First-principles data

Q: What does hybrid DFT (HSE06) give for Cu on Al's site in CuAu-ordered GaAlAs2 [P-4m2] (an ordered alloy) (remark: may be too deep; less sure for a partly filled d or f shell; this method missed its lab check)?
A: The (−1/0) acceptor level above the valence band is 0.13 eV, the (−1/0) acceptor level below the conduction band is 1.72 eV, the (−2/−1) double acceptor level above the valence band is 1.00 eV and the (−2/−1) double acceptor level below the conduction band is 0.84 eV.

Q: What does G0W0@r²SCAN + r²SCAN relaxation energies give for an interstitial Ag atom (Agᵢ) in MgO [#225] (remark: a lower state may be missing; less sure for a partly filled d or f shell; an unsure finite-size correction; the carriers may be the host's own; a charge may not be stable; the host's gap may be too narrow; not converged with the cell's size; not checked against measurements)?
A: The (+2/+3) triple donor level above the valence band is 0.67 eV.

Q: What does DFT (r2SCAN) give for a substitutional Mn impurity at the Si site (MnSi) in zinc-blende SiGe (atomically ordered alloy, global-minimum geometry for each charge state q) (remark: not checked against measurements)?
A: The (−1/0) acceptor level above the valence band is 0.32 eV, the dε(0/-1)/dP, referenced to the VBM is 5 meV/GPa and the pressure coefficient of EC − ε(0/-1) is -23 meV/GPa.

Task: estimate the hybrid DFT (HSE06) result for F on O's site next to a vacancy of Zn in wurtzite ZnO [P63mc] (in its lowest form at each charge) (remark: not checked against measurements).
Answer: (0/+1) donor level above the valence band 0.40 eV, dε(+1/0)/dP, referenced to the VBM -21 meV/GPa and pressure coefficient of EC − ε(+1/0) 37 meV/GPa

Q: What does DD-RSH-CAM give for Ga on Zr's site in HfZrO4 [P-1] (an ordered alloy) (remark: a charge may not be stable; the carriers may be the host's own; this method missed its lab check)?
A: The (−2/−1) double acceptor level above the valence band is 6.14 eV, the (−2/−1) double acceptor level below the conduction band is 0.37 eV, the (−3/−2) triple acceptor level above the valence band is 6.17 eV and the (−3/−2) triple acceptor level below the conduction band is 0.34 eV.

Q: What does hybrid DFT (HSE06) give for a substitutional Cl impurity at the Se site (ClSe) in As₂Se₃ [#12] (4i lattice site, nearest-neighbour shell of 3 As atoms, mean separation 2.62 Å) (remark: this method missed its lab check)?
A: The (−1/+1) transition level above the valence band is 0.82 eV and the (−1/+1) transition level below the conduction band is 0.20 eV.

Task: estimate the DFT (r2SCAN) result for the O vacancy (VO) in monoclinic HfO₂ [#14] (at the O site with 4 Hf neighbors (average distance 2.20 Å), spin moment 0 μB in the 0 charge state and 1 μB in the -1 charge state) (remark: this method missed its lab check).
Answer: (−1/0) acceptor level above the valence band 4.47 eV and (−1/0) acceptor level below the conduction band 0.12 eV

Q: What does hybrid DFT (HSE06) give for a substitutional S impurity at the N site (SN) in β-Si₃N₄ (most stable geometry for each charge state) (remark: a doubtful state; not checked against measurements)?
A: The (−1/+1) transition level above the valence band is 3.91 eV, the dε(+1/-1)/dP, referenced to the VBM is -5 meV/GPa and the pressure coefficient of EC − ε(+1/-1) is 19 meV/GPa.

Task: estimate the r²SCAN+rVV10 result for Zr on W's site beside O on Se's site in free-standing monolayer 2H-WSe2 (remark: such values missed their lab check).
Answer: (−1/0) acceptor level above the valence band 0.55 eV, (−1/0) acceptor level below the conduction band 1.15 eV, ε(0/-1) vs. vacuum -4.79 eV, (−2/−1) double acceptor level above the valence band 1.54 eV, (−2/−1) double acceptor level below the conduction band 0.16 eV and ε(-1/-2) vs. vacuum -3.80 eV

Q: What does G0W0@r²SCAN + r²SCAN relaxation energies give for Re on a lattice site (ReC) in cubic diamond (C) (remark: not converged with the cell's size; spin-orbit coupling matters here, and is left out; less sure for a partly filled d or f shell; the host's gap may be too narrow; not checked against measurements)?
A: The (−1/0) acceptor level above the valence band is 3.54 eV.

Q: What does hybrid DFT (HSE06) give for a substitutional Pb impurity at the C site (PbC) in zinc-blende SiC (remark: spin-orbit coupling matters here, and is left out)?
A: The (+2/+3) triple donor level above the valence band is 0.36 eV, the (+2/+3) triple donor level below the conduction band is 1.87 eV, the (+1/+2) double donor level above the valence band is 0.66 eV, the (+1/+2) double donor level below the conduction band is 1.56 eV, the (0/+1) donor level above the valence band is 1.10 eV and the (0/+1) donor level below the conduction band is 1.13 eV.

Q: What does r²SCAN+rVV10 give for single Ni adatom on a freestanding 1T-HfSe₂ monolayer (remark: the same atoms are lower as another defect; such values missed their lab check)?
A: The (0/+1) donor level above the valence band is 0.04 eV, the (0/+1) donor level below the conduction band is 0.91 eV and the ε(+1/0) vs. vacuum is -5.86 eV.

Q: What does hybrid DFT (HSE06) give for substitutional N at the O site in low-density amorphous InGaZnO₄ (ρ = 5.24 g/cm³) (O site originally coordinated by Zn (2.00 Å) and two In (2.04 and 2.05 Å)) (remark: a learned potential made the glass; not checked against measurements, and a related check on crystals missed; one site in one model)?
A: The (−1/+1) transition level above the valence band is 1.74 eV.

Q: What does rev-vdW-DF2 give for a single Ge atom adsorbed on free-standing puckered GeSe monolayer (remark: such values missed their lab check)?
A: The (+1/+2) double donor level above the valence band is -0.04 eV, the (+1/+2) double donor level below the conduction band is 1.23 eV and the ε(+2/+1) vs. vacuum is -4.76 eV.

Q: What does rev-vdW-DF2 give for interstitial C inside the layer in free-standing monolayer 2H-WS2 (remark: the same atoms are lower as another defect; such values missed their lab check)?
A: The (0/+2) transition level above the valence band is -0.07 eV, the (0/+2) transition level below the conduction band is 1.93 eV and the ε(+2/0) vs. vacuum is -6.00 eV.

Task: estimate the DD-RSH-CAM result for a substitutional P impurity at the Ti site (PTi) in tetragonal perovskite BaTiO₃ (remark: the perfect host is probably unstable at 0 K; this method missed its lab check).
Answer: (0/+1) donor level above the valence band 3.92 eV and (0/+1) donor level below the conduction band 0.44 eV

Q: What does dielectric-dependent range-separated hybrid r²SCAN give for Sn-substitutional Zn in freestanding ML 1T-SnSe₂ (remark: a shallow level, mostly set by the cell's size; depends on the cell's size; the same atoms are lower as another defect; a charge is only barely stable; such values missed their lab check)?
A: The (+1/+2) double donor level above the valence band is 1.03 eV, the (+1/+2) double donor level below the conduction band is 1.33 eV and the ε(+2/+1) vs. vacuum is -6.01 eV.

Q: What does rev-vdW-DF2 give for a vacancy of N in free-standing monolayer ZrNCl (β) (remark: a shallow level, mostly set by the cell's size; depends on the cell's size; such values missed their lab check)?
A: The (0/+1) donor level above the valence band is 1.60 eV, the (0/+1) donor level below the conduction band is 0.32 eV and the ε(+1/0) vs. vacuum is -5.28 eV.

Q: What does DD-RSH-CAM give for a substitutional Na impurity at the Sb site (NaSb) in orthorhombic Sb₂Se₃ (Wyckoff 4c, CN = 6 (Se), d_avg = 2.95 Å)?
A: The (−2/0) transition level above the valence band is 0.41 eV and the (−2/0) transition level below the conduction band is 0.99 eV.

Task: estimate the hybrid DFT (HSE06) result for an interstitial O atom (Oᵢ) in zinc-blende BN (remark: a lower state may be missing; a charge may not be stable; the host's gap may be too narrow; this method missed its lab check).
Answer: (−2/0) transition level above the valence band 5.63 eV and (−2/0) transition level below the conduction band 0.16 eV

Q: What does DFT (r2SCAN) give for Os on Si's site in alpha-quartz SiO2 [P3221] (net spin 3 μB at charge -1 and 2 μB at charge -2, in a metastable form at charge -1) (remark: this method missed its lab check)?
A: The (−2/−1) double acceptor level above the valence band is 4.82 eV and the (−2/−1) double acceptor level below the conduction band is 1.79 eV.

Q: What does dielectric-dependent range-separated hybrid r²SCAN give for an adatom of Bi on free-standing monolayer PdSe2 (pentagonal) (remark: such values missed their lab check)?
A: The (0/+1) donor level above the valence band is 0.82 eV, the (0/+1) donor level below the conduction band is 1.98 eV, the ε(+1/0) vs. vacuum is -5.48 eV, the (−1/0) acceptor level above the valence band is 2.06 eV, the (−1/0) acceptor level below the conduction band is 0.75 eV and the ε(0/-1) vs. vacuum is -4.24 eV.

Task: estimate the dielectric-dependent range-separated hybrid r²SCAN result for platinum adatom on a free-standing trigonal-prismatic (2H) MoSe₂ monolayer (remark: such values missed their lab check).
Answer: (0/+1) donor level above the valence band 0.11 eV, (0/+1) donor level below the conduction band 2.32 eV, ε(+1/0) vs. vacuum -5.87 eV, (−1/0) acceptor level above the valence band 2.29 eV, (−1/0) acceptor level below the conduction band 0.15 eV and ε(0/-1) vs. vacuum -3.70 eV

Q: What does r²SCAN with HSE06 band edges give for an interstitial Pd atom (Pdᵢ) in anatase TiO₂ (remark: a lower state may be missing; less sure for a partly filled d or f shell; the host's gap is unsure)?
A: The (+1/+2) double donor level above the valence band is 2.89 eV, the (+1/+2) double donor level below the conduction band is 0.75 eV, the (0/+1) donor level above the valence band is 3.22 eV and the (0/+1) donor level below the conduction band is 0.42 eV.

Q: What does HISS give for an interstitial Ir atom (Irᵢ) in α-Al₂O₃ (total magnetization (μB): 0 for q = -1, 1 for q = -2) (remark: the same atoms are lower as another defect; this method missed its lab check)?
A: The (−2/−1) double acceptor level above the valence band is 7.80 eV and the (−2/−1) double acceptor level below the conduction band is 1.65 eV.

Task: estimate the DD-RSH-CAM result for an interstitial Mn atom (Mnᵢ) in t-ZrO₂ (remark: a lower state may be missing; less sure for a partly filled d or f shell; this method missed its lab check).
Answer: (−1/0) acceptor level above the valence band 6.01 eV and (−1/0) acceptor level below the conduction band 0.66 eV

Q: What does DFT (r2SCAN) give for the N_O defect in a-In-Ga-Zn-O with a cation ratio of In:Ga:Zn = 4:2:3 (O site with d(O–Ga) = 1.80 Å, d(O–Zn) = 1.89 Å, d(O–In) = 2.14 Å in the defect-free cell) (remark: a learned potential made the glass; not checked against measurements, and a related check on crystals missed; one site in one model)?
A: The (−1/+1) transition level above the valence band is 0.49 eV.

Task: estimate the rev-vdW-DF2 result for a vacancy of In beside a vacancy of Se in free-standing monolayer InSe (remark: such values missed their lab check).
Answer: (−1/0) acceptor level above the valence band 0.86 eV, (−1/0) acceptor level below the conduction band 0.60 eV and ε(0/-1) vs. vacuum -5.30 eV

Q: What does r²SCAN+rVV10 give for C_i (intralayer) in free-standing monolayer 2H-MoS₂ (remark: the same atoms are lower as another defect; such values missed their lab check)?
A: The (+1/+2) double donor level above the valence band is 0.24 eV, the (+1/+2) double donor level below the conduction band is 1.53 eV, the ε(+2/+1) vs. vacuum is -5.92 eV, the (0/+1) donor level above the valence band is 0.09 eV, the (0/+1) donor level below the conduction band is 1.68 eV and the ε(+1/0) vs. vacuum is -6.07 eV.

Task: estimate the r²SCAN with HSE06 band edges result for a substitutional Sn impurity at the Al site (SnAl) in Al₇BN₈ [#8] (ordered-alloy cell, site 4b, N coordination number 4, mean interatomic distance to these N atoms 1.90 Å) (remark: a charge may not be stable; the host's gap may be too narrow; this method missed its lab check).
Answer: (0/+1) donor level above the valence band 3.87 eV, (0/+1) donor level below the conduction band 1.22 eV, (−1/0) acceptor level above the valence band 4.04 eV and (−1/0) acceptor level below the conduction band 1.05 eV

Q: What does HSE06 (relaxed in HSE06) give for N on O's site in amorphous In-Ga-Zn oxide (In:Ga:Zn = 2:1:3) (at an O site originally bonded to Ga at 1.86 Å, Zn at 1.95 Å, Ga at 1.95 Å) (remark: a learned potential made the glass; not checked against measurements, and a related check on crystals missed; one site in one model; the glass itself moved as HSE06 relaxed it)?
A: The (−1/+1) transition level above the valence band is 1.51 eV.

Q: What does DD-RSH-CAM give for a substitutional Mo impurity at the Ge site (MoGe) in cristobalite-like GeSe₂ [#122] (remark: less sure for a partly filled d or f shell)?
A: The (0/+1) donor level above the valence band is 0.82 eV, the (0/+1) donor level below the conduction band is 2.05 eV, the (−1/0) acceptor level above the valence band is 1.91 eV, the (−1/0) acceptor level below the conduction band is 0.96 eV, the (−2/−1) double acceptor level above the valence band is 2.20 eV and the (−2/−1) double acceptor level below the conduction band is 0.67 eV.